harmonic transition-state theory on optB88-vdW//rev-vdW-DF2 predicts that SiH3N(CH3)2(ads) → SiH2N(CH3)2(ads) + H(ads) on tetragonal MoSi2(112) (Si termination, Si precoverage 16.9 nm⁻²) (1.24 nm² cell) (remark: the same calculation in rev-vdW-DF2 missed its lab check on clean surfaces' barriers; the layer has a lower arrangement that the search missed; the surface itself rearranges; the layer rearranges into a lower form than its reference; may be too fast, as any rise to the separated fragments isn't counted) has a log10 of the reactive sticking coefficient at 300 °C of -3.7.

LAK on r2SCAN geometries predicts that an O atom (bonded to 3 Ga; 3.42 Å from the defect) at an O vacancy (charge +2; the missing O was bonded to 3 Ga; nearest metals Ga at 1.9 Å, Ga at 2.2 Å, Ga at 2.9 Å, Ga at 3.0 Å and Ga at 3.2 Å) in amorphous Ga2O3 (a-Ga2O3) (remark: such values missed their lab check; a learned potential made the glass; includes a lasting rearrangement of the glass) has a ¹⁷O quadrupolar coupling constant C_Q of 5.66 MHz.

r²SCAN gives a pair made of a Sc-on-Mg substitution and a H interstitial in magnesium oxide (in its lowest form at each charge) (remark: not checked against measurements) a relaxation volume in charge state 0 of 11.2 Å³, a slope of the defect formation energy versus biaxial strain in the (001) plane (tensile positive) for charge state 0 of -162 meV/%, a strain derivative of the defect formation energy for uniaxial stress along [110] (tensile strain positive), charge state 0, minimum over defect orientations of -77 meV/% and a strain derivative of the defect formation energy for uniaxial stress along [110] (tensile strain positive), charge state 0, maximum over defect orientations of -77 meV/%.

RPBE on r2SCAN geometries gives In solute in ruthenium monosilicide (Pm-3m) (rich limits set by the pure elements or spontaneous vacancies, ignoring other compounds) (remark: the same calculation in r2SCAN missed its lab check; may not be converged with the cell's size; this route is in doubt) an activation energy for Ru-vacancy-mediated diffusion at equilibrium under Ru-rich conditions, referenced to the most stable site of 6.67 eV and an equilibrium activation energy for diffusion by the Ru vacancy mechanism, relative to its most stable site (Si-rich limit) of 5.26 eV.

r2SCAN on HSE06 geometries gives a pair made of a Sc-on-Hf substitution and a Cu interstitial in baddeleyite-type hafnia (charge +1, spin 1/2, about C1 symmetry, nucleus: Hf with 7 O at 2.05 to 2.22 Å and 1 Cu at 2.59 Å, 2.59 Å from the atom with the most spin) (remark: hardly checked against measurements for such a metal; the isotropic part lacks core polarization) an isotropic component of the ¹⁷⁷Hf hyperfine tensor of -5.62 MHz and an axial part (A∥ − A_iso)/2 of the ¹⁷⁷Hf hyperfine tensor of -0.30 MHz.

ωB97X-D3(BJ) gives the saddle point for the gas-phase VOCl3 + BCl3 → V(BCl2O)Cl4 addition (singlet path, step 1 of 2) a scissile B–Cl bond distance of 2.01 angstrom, a Mayer bond order of the reaction's scissile B–Cl bond of 0.68, a distance between the V and Cl atoms that become bonded in the reaction of 2.39 angstrom, a MBO of the V–Cl bond that forms in the reaction of 0.74, a distance between the B and O atoms that become bonded in the reaction of 1.47 angstrom and a MBO of the B–O bond that forms in the reaction of 0.85.

ωB97X-D3(BJ) predicts that the pre-reactive complex for gas-phase ligand exchange between InF3 and BCl3 to form InClF2 and BCl2F (singlet) has a scissile In–F bond distance of 1.94 angstrom, a Mayer bond order of the reaction's scissile In–F bond of 0.85, a scissile B–Cl bond distance of 1.78 angstrom, a Mayer bond order of the reaction's scissile B–Cl bond of 1.14, a distance between the In and Cl atoms that become bonded in the reaction of 2.69 angstrom and a MBO of the In–Cl bond that forms in the reaction of 0.27.

HSE06 on r2SCAN geometries predicts that an In atom (bonded to 6 O; to 5 O without the defect; 2.69 Å from the defect) at interstitial H (charge -1; as a hydroxyl; nearest metals In at 2.7 Å, In at 2.9 Å, Ga at 3.1 Å, Ga at 3.2 Å and In at 3.2 Å) in non-crystalline In–Ga–Zn oxide with [In]:[Ga]:[Zn] = 1:2:1 (remark: such values missed their lab check, which had only other elements; a learned potential made the glass; metals trap two of the electrons, and in HSE06 such forms are almost never as stable as charge +1; includes a lasting rearrangement of the glass) has a QCC C_Q for In-115 of -166 MHz.

BEEF-vdW on rev-vdW-DF2 geometries gives an ordered monolayer of the amine C8H19N (R-NH2 → RNH2*, R = octyl) on bare rutile SnO2(110) (4.66 molecules per nm², 2 per cell) (remark: this kind of calculation missed its lab check; sensitive to the slab's thickness; such changes were mostly too negative; not every molecule is bonded to the surface) a work function change upon coating (vacuum level shift, no band bending) of -2.07 eV.

DD-PBE0 on HSE06 geometries predicts that a Pd-on-Si substitution in beta-silicon nitride (charge 0, spin 1, about C1 symmetry, nucleus: N with 2 Si at 1.72 to 1.73 Å and 1 Pd at 1.98 Å, 1.98 Å from the atom with the most spin) (remark: the ground state is unsure) has an a_iso(¹⁴N) of 7.14 MHz, a ¹⁴N dipolar HFCC A_dip (A∥ = A_iso + 2A_dip) of 3.32 MHz and an integrated spin magnetization in the atom's Voronoi volume of 0.134 electrons.

r2SCAN with HSE06 band edges gives a Zr-on-Zn substitution in zincblende zinc sulphide a ZPL for capture of a valence-band hole (initial charge state +1) of 1.76 eV, an E_rel (h⁺ capture at q = +1) of 0.38 eV, an average vibrational quantum for hole capture by a center of charge +1 of 37 meV, a lower-bound estimate of the Huang–Rhys parameter S for hole trapping in charge state +1 of 10.2, a classical activation energy for non-radiative capture of a hole by the defect with charge +1 of 1.25 eV and a free-to-bound emission linewidth at 300 K (hole capture in charge state +1) of 0.36 eV.

PBEsol on r2SCAN geometries predicts that an Rh atom dissolved interstitially in amorphous ZrO2 (charge +3, Fermi level at mid-gap, mean over cells' lowest sites) (remark: not checked against measurements; a learned potential made the glass) has an E_sol (ref. bulk Rh) of 1.91 eV and a solution energy (atomic Rh reference) of -4.77 eV.

r2SCAN+rVV10 predicts that the etch step NF3(g) → F (on 1 Ga) + NF2 (on 1 P) (NF3 breaking its N-F bond) on clean GaP(110) (1.25 nm² cell) has a zero-point vibrational energy correction to the barrier from the adsorbed state of -0.04 eV, a ZPE correction to ETS (referenced to separated reactants) of -0.01 eV, a zero-point correction to the adsorption energy before reaction of 0.03 eV and a difference in zero-point vibrational energy between the product and the separated reactants of 0.00 eV.

PW6B95-D3(BJ)//ωB97X-D3(BJ) gives an intermediate of the gas-phase ligand exchange SnCl2 + AlI3 → SnClI + AlClI2 (singlet, with both the old and the new bonds) (remark: not checked against measurements) an enthalpy relative to the separated reactants at 298 K of -127.3 kJ/mol.

TASK predicts that an O vacancy near the interface of amorphous Al2O3 on β-Ga2O3(-201) (3.1 Å into the amorphous Al2O3 from interface 1) (remark: one site in one model; shallow levels aren't counted; a lower structure may be missing) has a stable defect charge with Fermi energy at the valence band top of β-Ga2O3 of 2 e and an equilibrium charge state for EF at EC of β-Ga2O3 of 0.00 e.

RPBE on r2SCAN+rVV10 geometries predicts that a polar Pca2_1 Hf0.5Zr0.5O2(001) slab between the (111) faces of two copper electrodes shorted together (8 cation planes thick, ordered alloy, fcc Cu strained to fit the film, abrupt single-domain model, polarization counted from cubic fluorite) (remark: the same calculation in r2SCAN+rVV10 missed its lab check; includes any change in the interface's bonding) has a change in electron Schottky barrier height on polarization reversal (P away from minus toward the electrode) of -0.83 eV.

r2SCAN+rVV10 predicts that the band of the bend of NH bonded to C and two Mo (mixed with the bend of CH bonded to two C and Mo; the 3rd highest in wavenumber of 3 such; one mode per cell) at the reacting site after the step aniline → NHPh* + H* (aniline dissociates at a bond to H) on bare Mo(110) (1.1 nm² cell) (remark: the product may have lower forms) has a participation of the named motion in the band of 55 %.

transition-state theory on r2SCAN+rVV10 gives a single W adatom on 3% biaxially tensile-strained Cu(110) (remark: not checked against measurements; the adatom is metastable, as it's lower once it enters or rearranges the surface; functionals disagree on its spin) a hopping rate per path in the second easiest direction at 25 °C of 2.5e-17 s⁻¹, a hopping rate per path in the second easiest direction at 100 °C of 1.6e-11 s⁻¹, a hopping rate per path in the second easiest direction at 250 °C of 6.7e-05 s⁻¹ and a hopping rate per path in the second easiest direction at 400 °C of 0.32 s⁻¹.

r2SCAN+rVV10 predicts that polar orthorhombic Hf0.5Zr0.5O2 (space group Pca2_1) with 3.12% of the cations replaced by Sr and 6.25% by Ta (stress-free, one quasi-random Zr15Hf14Ta2SrO64 cell) (remark: not checked against measurements) has a calculated E_gap (counting any defect levels) of 4.12 eV.

ωB97M-V/SMD//B3LYP-D4 gives the aqueous cleavage of the Si-O bond of Si(OH)3-OH by water (helped by F⁻) (3 further explicit waters, etchant at 1 mol/L, associative path) (remark: this method missed its lab check) a largest free energy barrier at 25 °C measured from the reactants or any preceding minimum of 82.4 kJ/mol, a log10 of the Eyring rate constant per bond (s⁻¹) at 25 °C and 1 M etchant of -1.6 and a base-10 logarithm of the second-order rate constant per bond in L/(mol·s) from the Eyring equation at 25 °C and infinite dilution of -1.6.

HSE06-D3(BJ)//r2SCAN+rVV10 with a CCSD(T) cluster correction gives the etch step (*O)3SiCl + HCl(g) + H2O(g) → (*O)2SiCl2 + *OH + H2O(g) (HCl breaking the Si-O back bond, with H2O as the proton's relay) on hydroxylated (101) face of α-cristobalite (SiO2) bearing 4.9 Q³ silanols per nm² (1.63 nm² cell) (remark: not checked against measurements) an overall reaction energy (isolated reactants to isolated products) of 1.03 eV and an energy of the adsorbed products relative to the separated reactants of 0.73 eV.

HSE06 ΔSCF on r2SCAN+rVV10 geometries gives an O atom (in C2H7InNO; bonded to H and In) of the adsorbed product of the step O-In(NMe2)2* + H2O → O-In(NMe2)(OH)* + HNMe2 (earlier: In(NMe2)3 monomer binds at O-H and loses NMe2 as HNMe2) on hydroxylated wurtzite ZnO(0001), with 5.6 bridging OH per nm² (coverage 0.92 per nm²) (remark: its lab check passed, but had no case like this; the slab has an unscreened polarization field; the slab's own field lowers the top's lines by roughly 0.2 eV against the substrate's; the product may have lower forms) an O 1s binding energy (referenced to the vacuum level of the adsorbate-free surface, calibrated to one measured line) of 534.08 eV and a ΔEB(O 1s) relative to the substrate line of 0.97 eV.

r2SCAN on r2SCAN+rVV10 geometries gives an O atom (bonded to C, and to Si of the surface) of intact adsorbed acetic acid on bare 4H-SiC(11-20) (coverage 0.93 per nm²) (remark: at best metastable, as a reacted form is lower) a Bader charge on O in the ground state of -1.38 e, a net Bader charge of the core-ionized oxygen atom, core-hole charge included of -0.79 e and an increase in the adsorbate's Bader electron population with the core hole (an overestimate of the charge transfer) of 0.35.

PBE0-D3(BJ) on r2SCAN+rVV10 geometries predicts that one Kr atom in non-crystalline InGaZnO4 (at one cell's bottleneck, in a ring of 3 In, 3 Zn and 6 O atoms, centred 2.04 Å from the nearest atom of the undisturbed glass, closest contact Kr to O 2.64 Å) (remark: not checked against measurements; a learned potential made the glass; bonds of the glass change; a lower path may be missing) has an ETS − E_gas for permeation (TS: highest point of the easiest path through the glass, gas: free-gas reference state) of 4.69 eV and an overall diffusion barrier along the optimal minimum-energy path (MEP) through the glass, referenced to the lowest-energy site of 2.96 eV.

HISS gives interstitial hydrogen near the interface between SiO2 and Ge(001) (5.6 Å into the amorphous SiO2 from interface 2, bonded to 1 O at charge +1, bonded to 1 Si at charge -1) (remark: one site in one model; a metastable level in HSE06; the same calculation in HSE06 missed its lab check) a 0/-1 CTL with respect to the VBM of Ge of 0.29 eV.

r2SCAN+rVV10 predicts that the etch step (*Ge)(*GeH)(*Si)Si(OH) + HF(g) + HF(g) → (*Ge)(*GeH)(*Si)SiF + HF(g) + H2O(g) (HF replacing OH, with a second HF as the proton's relay) on Si0.5Ge0.5(100) with Si–Ge heterodimers capped by OH at Si and H at Ge, on alternate sides of the row (at a site where one Si atom starts bonded to O at 1.66, Si at 2.37, Ge at 2.39, Ge at 2.46 Å, 1.22 nm² cell) (remark: not checked against measurements; one random arrangement of the alloy) has a total co-adsorption energy of the two molecules in the initial state, negative for binding of -1.19 eV, an overall reaction energy, separated reactants to separated products of -0.41 eV, a reaction energy before product desorption, relative to the separated reactants of -1.29 eV and an E_des of both gaseous products of 0.88 eV.

binary-encounter-Bethe (BEB) theory on Hartree-Fock orbitals with an ωB97M-V threshold gives gaseous ZrCl(OMe)3 (name: chlorotrimethoxozirconium) (remark: not checked against measurements) a total electron impact ionisation cross-section at 12 eV of 0.213 Å² and a total electron impact ionisation cross-section at 15 eV of 1.95 Å².

r²SCAN gives W substituting for Zn, with H added, near the a-HfO2/a-InGaZn4O7 interface (0.3 Å into the amorphous HfO2 from interface 1) (remark: one site in one model; shallow levels aren't counted; the passivant doesn't stay bonded at the defect; includes a wider rearrangement of the stack) a stable charge state q for any EF in the a-InGaZn4O7 gap of 5 e.

HSE06 ΔSCF predicts that an O atom (bonded to 2 Al at 1.82 to 1.88 Å and 1 Ge at 1.86 Å; 2.0 Å from the defect's centre; 1.7 Å into the amorphous Al2O3 from the interface) at a Ge dangling bond (backed by three Ge) with added F (charge 0; 0.1 Å into the amorphous Al2O3 from the interface) in a stack of Al2O3 on Ge(001) (remark: atoms' shifts narrowly missed their lab check; one small model of the interface; includes a wider rearrangement of the stack) has an O 1s CLS vs. mean BE inside defect-free a-Al2O3 of -0.11 eV.

HSE06-D3//r2SCAN+rVV10 gives a freestanding WS2 monolayer with adsorbed NO (coverage 0.72 per nm², intact) (remark: not checked against measurements) a binding energy to the surface (negative if bound) of -0.15 eV.

r²SCAN predicts that an In atom (bonded to 5 O; 3.80 Å from the defect) at an O vacancy with one H 3.4 Å away (charge -1; as H on metal; the missing O was bonded to 3 In and 1 Zn; the metals nearest to the vacant site are Zn at 1.6 Å, In at 1.9 Å, In at 1.9 Å, In at 2.8 Å and In at 3.4 Å) in amorphous oxide of In and Zn in the atomic ratio 1:1 (remark: not checked against measurements; a learned potential made the glass; it may ionize in a larger cell; metals trap two of the electrons, and in HSE06 such forms are almost never as stable as charge +1; without the cell's charged background, about 0.2 eV higher per unit of positive charge; with the core hole its sign may differ) has an In 1s binding energy shift in the initial-state approximation, relative to the In mean in the pristine film of 0.39 eV and an In 1s binding energy shift without final-state effects, relative to the same atom in the absence of the defect of 0.02 eV.

binary-encounter-Bethe (BEB) theory on Hartree-Fock orbitals with an ωB97M-V threshold gives gaseous Hf(OMe)4(py) (name: tetramethoxo(pyridine)hafnium) (remark: not checked against measurements) a total electron impact ionisation cross-section at 70 eV of 33.5 Å², a total electron impact ionisation cross-section at 100 eV of 33.3 Å², a total electron impact ionisation cross-section at 200 eV of 27.3 Å², a total electron impact ionisation cross-section at 500 eV of 16.4 Å² and a total electron impact ionisation cross-section at 1000 eV of 10.1 Å².